DFT results

HSE03 run on Al6P3As2Sb in C2, no. 5 finished: computed E_gap = 1.47 eV
PBE+D3 run on corundum-type indium(III) oxide in R-3c, no. 167 (remark: doubtful: it includes the strain energy of another functional's geometry) finished: E_form = -1.59 eV atom⁻¹; vs experiment: formation enthalpy -925.92 kJ/mol (α, 298 K)
SevenNet-0 (machine-learned potential) run on Al3InC2O2 in P3m1, no. 156 finished: G_VRH = 49.73 GPa, Young's modulus (Voigt–Reuss–Hill average) = 132.9 GPa, elastic stiffness c11 = 212.0 GPa, elastic stiffness c12 = 126.2 GPa, elastic stiffness c13 = 86.02 GPa, elastic stiffness c33 = 205.6 GPa
DFT (r2SCAN) run on In2AlAs2Sb in P3m1, no. 156, substitutional Si impurity at the Al site, substituted fraction x = 1/4 finished: substitution energy E_sub = 1.86 eV
PET-OMat-S (machine-learned potential) run on In3Ga3P5Sb in Pm, no. 6 finished: G_VRH = 33.47 GPa, Young's modulus (Voigt–Reuss–Hill average) = 84.43 GPa, maximum phonon frequency at Γ (simulation cell) = 325.5 cm⁻¹, ν_H = 0.261, Vickers hardness (empirical model) = 5.053 GPa, longitudinal wave speed c_L in a polycrystal = 4.750 km s⁻¹
rev-vdW-DF2 run on Ge2BiSb3Te8 in Pm finished: volume = 31.6 Å³/atom
r2SCAN+D3(BJ) run on ordered Ta0.75Nb0.25S2 in P-3m1, no. 164, 2D slab, 2-layer stack (remark: doubtful) finished: N(E) within ~0.2 eV of E_F = 0.481 states/eV per atom
SCAN run on (010) AlGa2B3N6 surface in Cm, no. 8, film 4.3 angstroms in thickness finished: CBM depth below vacuum = 4.10 eV
hybrid DFT (HSE06) run on (001) ordered Si0.5Sn0.5 surface in Pmma, no. 51, 12.2 Å layer with hydrogen surface passivation finished: computed direct band gap = 0.995 eV
DFT (r2SCAN) run on Sc3InAlN5 in Cm finished: unit-cell edge length a = 9.949 angstrom, unit cell dimension b = 4.495 angstrom, c-axis length = 7.003 angstrom
SCAN run on InAl2Sb3 in P1, no. 1, neutral vacancy on the In sublattice (site 1 of 2), 24-atom supercell, referenced to the pure elements (remark: doubtful: it includes the strain energy of another functional's geometry) finished: E_form = 2.80 eV
DFT (PBEsol) run on SnPtS4 in P2/m, no. 10, 2D slab, 3-layer stack finished: computed E_gap = 1.02 eV
SevenNet-0 (machine-learned potential) run on ZrNbC2 in R-3m, (11-20) surface, 6.4 Å film finished: surface energy γ = 2.86 J m⁻²
DFT (PBE) run on Sn2GeSe6, neutral antisite Sn on the Se sublattice (next to 1 Ge and 2 Sn) in a sheet, 27-atom host supercell (remark: doubtful) finished: valence band maximum below the vacuum level = 4.91 eV
DFT-LDA run on ordered Sn0.25Si0.75 in P3m1, no. 156 finished: computed highest occupied to lowest unoccupied eigenvalue gap = 0.000 eV
PET-OMAD-S (machine-learned potential) run on HfNi2Si2 in I4/mmm, (100) surface, 3.7 Å film finished: surface energy γ = 2.17 J m⁻²
DFT (r2SCAN) run on double perovskite Ba2MnMoO6 in Fm-3m, Rb substituting for Ba, 25% Rb (remark: doubtful: the average over energy may be far from the value at the Fermi level itself, and can even change the other way) finished: spin polarization P close to the Fermi level = 84.53 %
DFT (PBEsol) run on Mn2SiGe in P21, (100) surface, 9.1 Å film finished: surface energy γ = 1.90 J m⁻²
r2SCAN+rVV10 run on 2H-tin(IV) sulfide in P-3m1, no. 164, 2D slab, 2-layer stack finished: CBM depth below vacuum = 5.21 eV; vs experiment: SnS2 (P-3m1): electron affinity 4.24 eV
DFT (r2SCAN) run on Ta3Nb3C2N4 in Cm, no. 8 finished: N(E) within ~0.4 eV of E_F = 0.329 states/eV per atom
HSE06@PBE run on GaF3 in R-3c, (10-10) surface, 4.3 Å film finished: computed direct band gap = 6.598 eV; vs experiment: bulk GaF3 (R-3c): band gap 9.8 eV
PBE+D3(BJ) run on TiBr3 in R-3, sheet, 2 layers finished: cleavage energy E_cl = 0.27 J m⁻²
DFT-LDA run on (101) vanadium diantimonide surface in I4/mcm, no. 140, film 8.4 angstroms in thickness finished: vacuum work function = 4.47 eV
PBE+D3(BJ) run on In6Se5S in Cm, no. 8, neutral vacancy on the Se sublattice (site 1 of 5), 36-atom supercell, referenced to the pure elements finished: E_form = 2.17 eV